NiMgP (No. 194)
functional: TPSS
electronic density of states near the Fermi level (within about 0.4 eV): 0.474 states/eV per atom

Ga3Pd2RhMg3 (No. 189), Cd_Mg, 1 of 9 replaced
functional: DFT-r2SCAN
electronic density of states near the Fermi level (within about 0.4 eV): 0.381 states/eV per atom

Nb3Si2 (No. 127)
functional: HSEsol
electronic density of states near the Fermi level (within about 0.4 eV): 0.440 states/eV per atom

In2Ni6C (No. 123), V_Ni^× (12-fold site), calculated in a cell of 36 atoms
functional: r²SCAN+rVV10
electronic density of states near the Fermi level (within about 0.4 eV): 0.587 states/eV per atom

AlTi3O (No. 63), V_Ti^× (15-fold site), calculated in a cell of 30 atoms
functional: DFT-HSE06
electronic density of states near the Fermi level (within about 0.4 eV): 0.423 states/eV per atom

ordered Ge0.5Si2.5C (No. 156), S_C (next to 4 Si), 1 of 8 replaced
functional: DFT-r2SCAN
remark: doubtful: the cell, or its vacuum, may be too small for this result
electronic density of states near the Fermi level (within about 0.4 eV): 0.115 states/eV per atom

Mg4AuZn3 (R-3m), Pt substituting for Au, 1 in 4
functional: DFT-PBEsol
electronic density of states near the Fermi level (within about 0.4 eV): 0.304 states/eV per atom

CuPt3Ca2 (No. 166), V_Ca^×, calculated in a cell of 24 atoms
functional: HSEsol
electronic density of states near the Fermi level (within about 0.4 eV): 0.367 states/eV per atom

Ti2AlC MAX phase (P63/mmc), Sn substituting for Ti, 1 in 16
functional: LAK
electronic density of states near the Fermi level (within about 0.4 eV): 0.337 states/eV per atom

Mo2TiHfN2 (No. 6)
functional: SG4
electronic density of states near the Fermi level (within about 0.4 eV): 0.464 states/eV per atom

MAX-phase GaTi2C, Se_C, 1 of 8 replaced
functional: r²SCAN+D3(BJ)-ATM
electronic density of states near the Fermi level (within about 0.4 eV): 0.404 states/eV per atom

Ni8Y3Mg (No. 8)
functional: BEEF-vdW
electronic density of states near the Fermi level (within about 0.4 eV): 0.789 states/eV per atom